First-principles data

Rh₃Ti₅ [Im3̄m] by r2SCAN → NN Ti–Rh separation 2.69 Å, nearest-neighbour spacing d(Ti–Ti) 2.69 Å
Br₄Cs₂I₂Np [I4/mmm] by r2SCAN+U → NN Np–Br separation 2.76 Å, NN Np–I separation 3.01 Å, NN Cs–I separation 4.07 Å
Ag₄ScY [Cmmm] by r2SCAN → nearest-neighbour spacing d(Ag–Ag) 2.92 Å, NN Sc–Ag separation 2.97 Å, NN Y–Ag separation 2.98 Å
Cs2RbAlH6 [Fm-3m] by r2SCAN → NN Al–H separation 1.77 Å, NN Rb–H separation 2.72 Å, NN Cs–H separation 3.21 Å
In₄IrY₅ [P4/mmm] by r2SCAN → NN Y–Ir separation 2.96 Å, NN Y–In separation 3.26 Å
Bi₄Hf₃Ni₃ [I4̄3d] by r2SCAN → NN Ni–Bi separation 2.59 Å, NN Hf–Ni separation 2.84 Å
LaPu₂Rb₃Te₆ [C2/m] by r2SCAN+rVV10 → NN Pu–Te separation 3.17 Å, NN La–Te separation 3.23 Å, NN Rb–Te separation 3.61 Å
Mg₂RuSc [P4mm] by r2SCAN → NN Sc–Ru separation 2.68 Å, NN Mg–Ru separation 2.76 Å, nearest-neighbour spacing d(Mg–Mg) 3.10 Å
BiCl₆CuTl [C2] by r2SCAN+U+rVV10 → NN Cu–Cl separation 2.30 Å, NN Bi–Cl separation 2.62 Å, NN Tl–Cl separation 3.09 Å
Rb2HgPoS [P21/m] by r2SCAN+rVV10 → NN Hg–S separation 2.40 Å, NN Hg–Po separation 2.90 Å, NN Rb–S separation 3.20 Å
BSTa [R3̄m] by r2SCAN+rVV10 → nearest-neighbour spacing d(B–B) 1.85 Å, NN Ta–B separation 2.42 Å, NN Ta–S separation 2.46 Å
Ni₈Rh₂Sn [C2/m] by r2SCAN → nearest-neighbour spacing d(Ni–Ni) 2.46 Å, NN Ni–Rh separation 2.48 Å, NN Ni–Sn separation 2.59 Å